Simulation summary

formula & symmetry & theory & result \\
\hline
monoclinic PaRb₅O₅ & C2/c & r2SCAN shifted to the HSE06 gap & refractive index n_b at 589 nm 1.73; n (λ = 589 nm, E at 30° to a) 1.76; refractive index at 589 nm at 14° to the c axis 1.78 \\
Li3Dy2ErS6 & C2/m & r2SCAN shifted to the HSE06 gap & n(589 nm, E ⊥ ab) 2.36; refractive index along the a axis at 589 nm 2.48; refractive index n_b at 589 nm 2.48 \\
trigonal BiPbKCl₆ & P3̄1c & r2SCAN+rVV10 shifted to the HSE06 gap & ordinary index n_o at 589 nm (E ⊥ c) 1.97; n (E ∥ c, λ = 589 nm) 1.92 \\
monoclinic Ga₂MgTeO₆ & C2/c & r2SCAN shifted to the HSE06 gap & refractive index n_b at 589 nm 1.96; n (λ = 589 nm, E at 33° to a) 2.07; refractive index at 589 nm at 20° to the c axis 2.08 \\
monoclinic HfCdK₂S₄ & P2/m & r2SCAN shifted to the HSE06 gap & principal refractive index at 589 nm (axis nearly normal to the ab plane) 2.31; n (λ = 589 nm, E at 3° to a) 2.60; refractive index n_b at 589 nm 2.72 \\
tetragonal CdPb₄Te₅ & I4/mmm & r2SCAN+rVV10 shifted to the HSE06 gap & ordinary index n_o at 589 nm (E ⊥ c) 6.84; n (E ∥ c, λ = 589 nm) 6.52 \\
CsRhMo2O8 & P-3m1 & r2SCAN shifted to the HSE06 gap & ordinary index n_o at 589 nm (E ⊥ c) 2.12; n (E ∥ c, λ = 589 nm) 1.99 \\
monoclinic CrCaRbO₄ & P2₁/m & r2SCAN+U shifted to the HSE06 gap & principal refractive index at 589 nm (axis nearly normal to the ab plane) 1.81; refractive index n_b at 589 nm 1.81; n (λ = 589 nm, E at 6° to a) 1.87 \\
monoclinic V₂PuRbO₈ & C2/m & r2SCAN shifted to the HSE06 gap & n (λ = 589 nm, E at 42° to a) 2.01; refractive index n_b at 589 nm 2.02; refractive index at 589 nm at 38° to the c axis 2.03 \\
Rb2NaNpSe4 & P2/m & r2SCAN+rVV10 shifted to the HSE06 gap & refractive index at 589 nm at 45° to the c axis 2.24; refractive index n_b at 589 nm 2.31; n (λ = 589 nm, E at 28° to a) 2.76 \\
CsLiZnPo2 & I-4m2 & r2SCAN shifted to the HSE06 gap with spin–orbit coupling & ordinary index n_o at 589 nm (E ⊥ c) 3.22; n (E ∥ c, λ = 589 nm) 2.86 \\
monoclinic C₁₈H₁₈OSi & P2₁ & r2SCAN+rVV10 shifted to the HSE06 gap & n (λ = 589 nm, E at 7° to a) 1.72; refractive index n_b at 589 nm 1.94; principal refractive index at 589 nm (axis nearly normal to the ab plane) 1.97 \\
triclinic C₁₁H₁₆N₂O₆Zn & P1 & r2SCAN+rVV10 shifted to the HSE06 gap & refractive index at 589 nm for light polarized at 10° to b 1.55; refractive index at 589 nm at 16° to the c axis 1.71; n (λ = 589 nm, E at 43° to a) 1.77 \\
triclinic C₁₁H₁₁FN₂OS & P1̄ & r2SCAN+rVV10 shifted to the HSE06 gap & refractive index at 589 nm for light polarized at 48° to b 1.75; refractive index at 589 nm at 8° to the c axis 1.77; n (λ = 589 nm, E at 30° to a) 1.89 \\
La2SbN & Pnma & r2SCAN+rVV10 shifted to the HSE06 gap & refractive index along the a axis at 589 nm 3.89; refractive index n_b at 589 nm 3.89; n (E ∥ c, λ = 589 nm) 4.28 \\
Zn4TeSe3 & R3m & r2SCAN shifted to the HSE06 gap with spin–orbit coupling & ordinary index n_o at 589 nm (E ⊥ c) 2.72; n (E ∥ c, λ = 589 nm) 2.76 \\
Ba3SiO & Imma & r2SCAN+rVV10 shifted to the HSE06 gap & refractive index along the a axis at 589 nm 2.93; refractive index n_b at 589 nm 3.30; n (E ∥ c, λ = 589 nm) 3.71 \\
triclinic V₂TaMgO₆ & P1 & r2SCAN+U shifted to the HSE06 gap & n (λ = 589 nm, E at 38° to a) 0.85; refractive index at 589 nm at 39° to the c axis 1.72; refractive index n for 589 nm light polarised nearly perpendicular to (010) 2.32 \\
orthorhombic TaAgS₃ & Pnma & r2SCAN shifted to the HSE06 gap & refractive index along the a axis at 589 nm 2.82; refractive index n_b at 589 nm 3.09; n (E ∥ c, λ = 589 nm) 3.21 \\
orthorhombic NbSrO₂N & Ima2 & r2SCAN shifted to the HSE06 gap & refractive index along the a axis at 589 nm 2.33; refractive index n_b at 589 nm 2.56; n (E ∥ c, λ = 589 nm) 2.64 \\
monoclinic TiZnAs₂O₆ & Cm & r2SCAN shifted to the HSE06 gap & principal refractive index at 589 nm (axis nearly normal to the ab plane) 1.97; n (λ = 589 nm, E at 9° to a) 2.10; refractive index n_b at 589 nm 2.15 \\
C5H5NICl & P-1 & r2SCAN+rVV10 shifted to the HSE06 gap & n (λ = 589 nm, E at 49° to a) 1.73; refractive index at 589 nm for light polarized at 47° to b 2.03; refractive index at 589 nm for light polarized at 44° to b 2.19 \\
monoclinic SrAg₂Cs₂Br₆ & C2/m & r2SCAN+rVV10 shifted to the HSE06 gap & refractive index at 589 nm at 13° to the c axis 1.78; refractive index n_b at 589 nm 1.81; n (λ = 589 nm, E at 16° to a) 1.85 \\
triclinic Ta₃Y₇O₁₈ & P1̄ & r2SCAN shifted to the HSE06 gap & refractive index at 589 nm at 8° to the c axis 2.04; refractive index at 589 nm for light polarized at 8° to b 2.08; refractive index at 589 nm nearly normal to the bc plane 2.09 \\
orthorhombic Pr₂CN₃Br & Cmmm & r2SCAN shifted to the HSE06 gap & refractive index along the a axis at 589 nm 2.29; refractive index n_b at 589 nm 2.38; n (E ∥ c, λ = 589 nm) 2.27 \\
Ce4MgTi3O12 & P-1 & r2SCAN+U shifted to the HSE06 gap & refractive index at 589 nm at 11° to the c axis 1.76; refractive index along the a axis at 589 nm 2.62; refractive index at 589 nm for light polarized at 12° to b 3.00 \\
orthorhombic UNd₂S₅ & Pnma & r2SCAN shifted to the HSE06 gap & refractive index along the a axis at 589 nm 2.88; refractive index n_b at 589 nm 3.00; n (E ∥ c, λ = 589 nm) 2.95 \\
triclinic C₃₄H₂₈CoN₄O₁₀ & P1̄ & r2SCAN+rVV10 shifted to the HSE06 gap & n (λ = 589 nm, E at 33° to a) 1.65; refractive index at 589 nm at 30° to the c axis 1.82; refractive index at 589 nm for light polarized at 30° to b 2.21 \\
monoclinic YCe₂Na₃S₆ & C2/m & r2SCAN shifted to the HSE06 gap & n(589 nm, E ⊥ ab) 2.04; refractive index along the a axis at 589 nm 2.17; refractive index n_b at 589 nm 2.17 \\
monoclinic Hg₂As₃Br & C2/c & r2SCAN+rVV10 shifted to the HSE06 gap & n (λ = 589 nm, E at 48° to a) 4.13; refractive index n_b at 589 nm 4.34; refractive index at 589 nm at 39° to the c axis 4.92 \\
triclinic C₁₆H₃₆I₈N₄O₄Pb₃ & P1̄ & r2SCAN+rVV10 shifted to the HSE06 gap & refractive index at 589 nm for light polarized at 43° to b 1.95; refractive index at 589 nm for light polarized at 51° to b 2.05; refractive index at 589 nm at 40° to the c axis 2.11 \\
hexagonal Zn₃LaAs₃ & P6₃/mmc & r2SCAN shifted to the HSE06 gap & ordinary index n_o at 589 nm (E ⊥ c) 4.32; n (E ∥ c, λ = 589 nm) 4.81 \\